Simulation summary

an extra Y atom in amorphous SiBCN with 8% H, charge +1, mean over cells by PBEsol on r²SCAN geometries (remark: not checked against measurements; the glass is a bond-switching model; the guest binds to a flaw of the glass in some cells; may be too low, as a lower state was found; a lower path may be missing) -> barrier to diffuse 10 Å from its lowest-energy site 3.82 eV
a-In-Zn-O (cation ratio In:Zn = 2:1), O atom (neighbours Zn at 2.06 Å (which has 4 O), In at 2.12 Å (5 O), In at 2.16 Å (5 O), In at 2.52 Å (6 O); 1.9 Å from the defect) at an O vacancy (charge +2; the missing O was bonded to 3 In; nearest metals In at 1.9 Å, In at 2.2 Å, In at 2.5 Å, In at 3.0 Å and In at 3.2 Å) by LAK on r²SCAN geometries (remark: such values missed their lab check; a learned potential made the glass) -> ¹⁷O quadrupolar coupling constant C_Q -2.11 MHz, electric field gradient asymmetry parameter 0.21
gaseous PhNMe2, name: N,N-dimethylaniline by binary-encounter-Bethe (BEB) theory on G0W0 levels//ωB97X-D3(BJ) (remark: this method missed its lab check) -> maximum total electron ionization cross section σ_max 22.9 Å²
amorphous In-Ga-Zn oxide (In:Ga:Zn = 5:1:6), O atom (neighbours Ga at 1.86 Å (which has 4 O), In at 2.13 Å (4 O), In at 2.19 Å (5 O); 1.49 Å from the defect) at an O vacancy (charge +2; the missing O was bonded to 2 In and 1 Ga; nearest metals Ga at 1.8 Å, In at 2.4 Å, In at 2.6 Å, Zn at 3.2 Å and In at 3.5 Å) by r²SCAN ΔSCF (remark: not checked against measurements; a learned potential made the glass; without the cell's charged background, about 0.2 eV higher per unit of positive charge) -> oxygen 1s core-level binding energy minus its mean value in the film without defects 0.58 eV